Simulation summary

Task: estimate the optB88-vdW//rev-vdW-DF2 result for the CH₂CH₂CH₂CH₂CH₂CH₂CH₂CH₂ ring adsorbed on Ir(100) (remark: the same calculation in rev-vdW-DF2 missed its lab check on binding energies).
Answer: G_ads (harmonic), 10 Pa, 200 °C 0.20 eV, G_ads (harmonic), 10 Pa, 300 °C 0.45 eV and G_ads (harmonic), 10 Pa, 400 °C 0.70 eV

Task: estimate the optB88-vdW//rev-vdW-DF2 result for CO₂ on the Si/Ti-terminated (0001) surface of Ti₅Si₃ (remark: the same calculation in rev-vdW-DF2 missed its lab check on binding energies; the program warned about an electronic state).
Answer: G_ads (harmonic), 10 Pa, 200 °C -1.07 eV, G_ads (harmonic), 10 Pa, 300 °C -0.82 eV and G_ads (harmonic), 10 Pa, 400 °C -0.58 eV

Q: What does RPBE//rev-vdW-DF2 give for SiHI3 adsorbed on Si/Ti-terminated C54-TiSi2(131) (axes a < b < c) (remark: the same calculation in rev-vdW-DF2 missed its lab check on binding energies; some starts fell apart, so it may be short-lived)?
A: The G_ads (harmonic), 10 Pa, 200 °C is 0.04 eV, the G_ads (harmonic), 10 Pa, 300 °C is 0.30 eV and the G_ads (harmonic), 10 Pa, 400 °C is 0.56 eV.

Q: What does optB88-vdW//rev-vdW-DF2 give for the SiCl₃N(CH₃)₂/HfSi(210) adsorption system (Si-terminated surface, crystal axes chosen so that b < c < a) (remark: the same calculation in rev-vdW-DF2 missed its lab check on binding energies)?
A: The G_ads (harmonic), 10 Pa, 200 °C is 0.42 eV, the G_ads (harmonic), 10 Pa, 300 °C is 0.71 eV and the G_ads (harmonic), 10 Pa, 400 °C is 1.00 eV.

Task: estimate the RPBE//rev-vdW-DF2 result for Al(N(CH₃)₂)2Cl* on RuAl(110) with mixed Al/Ru termination (remark: the same calculation in rev-vdW-DF2 missed its lab check on binding energies).
Answer: G_ads (harmonic), 10 Pa, 200 °C 0.43 eV, G_ads (harmonic), 10 Pa, 300 °C 0.74 eV and G_ads (harmonic), 10 Pa, 400 °C 1.06 eV

Q: What does optB88-vdW//rev-vdW-DF2 give for Al(C2H5)Cl2 adsorbed on Al/Cu-terminated θ-CuAl2(101) (remark: the same calculation in rev-vdW-DF2 missed its lab check on binding energies)?
A: The G_ads (harmonic), 10 Pa, 200 °C is -0.22 eV, the G_ads (harmonic), 10 Pa, 300 °C is 0.04 eV and the G_ads (harmonic), 10 Pa, 400 °C is 0.31 eV.

Task: estimate the r2SCAN+rVV10//rev-vdW-DF2 result for SiCl₃CH₂CHCH₂ on the Ni/Si-terminated NiSi(010) surface (b < a < c setting) (remark: the same calculation in rev-vdW-DF2 missed its lab check on binding energies).
Answer: G_ads (harmonic), 10 Pa, 200 °C -0.97 eV, G_ads (harmonic), 10 Pa, 300 °C -0.65 eV and G_ads (harmonic), 10 Pa, 400 °C -0.34 eV

Q: What does rev-vdW-DF2 give for Al(N(CH3)2)2(dmap) adsorbed on Al-terminated Ni2Al3(10-11) (dmap: 1-dimethylamino-2-propoxide) (remark: this method missed its lab check on binding energies)?
A: The G_ads (harmonic), 10 Pa, 200 °C is -1.39 eV, the G_ads (harmonic), 10 Pa, 300 °C is -1.05 eV and the G_ads (harmonic), 10 Pa, 400 °C is -0.72 eV.